{"compound": "Nb2Co4GaSn", "space_group": "R-3m", "method": "PBE", "largest site-resolved magnetic moment [Bohr magnetons]": 1.12, "μ_0M [T]": 0.46, "absolute DOS spin polarization at E_F [%]": 53, "FM stabilisation energy against the most favourable competing order [meV per magnetic atom]": 13}
{"compound": "Cu₂IO₆", "space_group": "No. 10", "method": "r2SCAN+rVV10", "largest site-resolved magnetic moment [Bohr magnetons]": 0.94, "μ_0M [T]": 0.00, "FM stabilisation energy against the most favourable competing order [meV per magnetic atom]": -24}
{"compound": "BeMo2O4", "space_group": "Ima2", "method": "r2SCAN+U", "largest site-resolved magnetic moment [Bohr magnetons]": 1.48, "μ_0M [T]": 0.00}
{"compound": "Ca2CrRuO6", "space_group": "P21/c", "method": "r2SCAN", "largest site-resolved magnetic moment [Bohr magnetons]": 2.23, "μ_0M [T]": 0.00, "absolute DOS spin polarization at E_F [%]": 0.0, "FM stabilisation energy against the most favourable competing order [meV per magnetic atom]": -88}
{"compound": "Fe₃CoSi₄", "space_group": "No. 146", "method": "r2SCAN", "largest site-resolved magnetic moment [Bohr magnetons]": 1.14, "μ_0M [T]": 0.43, "absolute DOS spin polarization at E_F [%]": 71}
{"compound": "Na₃CoO₄", "space_group": "No. 2", "method": "r2SCAN", "largest site-resolved magnetic moment [Bohr magnetons]": 2.86, "μ_0M [T]": 0.00, "FM stabilisation energy against the most favourable competing order [meV per magnetic atom]": -41}
{"compound": "Mn₂RuBr₇", "space_group": "No. 12", "method": "r2SCAN+U+rVV10", "largest site-resolved magnetic moment [Bohr magnetons]": 4.52, "μ_0M [T]": 0.00, "FM stabilisation energy against the most favourable competing order [meV per magnetic atom]": -5}
{"compound": "vanadium dioxide (VO₂)", "space_group": "No. 29", "method": "r2SCAN+U", "largest site-resolved magnetic moment [Bohr magnetons]": 0.84, "μ_0M [T]": 0.40, "FM stabilisation energy against the most favourable competing order [meV per magnetic atom]": 11}
{"compound": "Ba₂VO₄", "space_group": "No. 139", "method": "r2SCAN+U+rVV10", "largest site-resolved magnetic moment [Bohr magnetons]": 0.77, "μ_0M [T]": 0.00, "FM stabilisation energy against the most favourable competing order [meV per magnetic atom]": -54}
{"compound": "Cs₂Ni(PO₄)(OH)", "space_group": "No. 11", "method": "r2SCAN", "largest site-resolved magnetic moment [Bohr magnetons]": 1.65, "μ_0M [T]": 0.00, "FM stabilisation energy against the most favourable competing order [meV per magnetic atom]": -10}
{"compound": "MgMn₂Ge", "space_group": "No. 63", "method": "r2SCAN", "largest site-resolved magnetic moment [Bohr magnetons]": 3.76, "μ_0M [T]": 0.00, "absolute DOS spin polarization at E_F [%]": 0.0, "FM stabilisation energy against the most favourable competing order [meV per magnetic atom]": -85}
{"compound": "LaCo₃", "space_group": "No. 194", "method": "r2SCAN", "largest site-resolved magnetic moment [Bohr magnetons]": 1.89, "μ_0M [T]": 0.00, "absolute DOS spin polarization at E_F [%]": 0.0, "FM stabilisation energy against the most favourable competing order [meV per magnetic atom]": -17}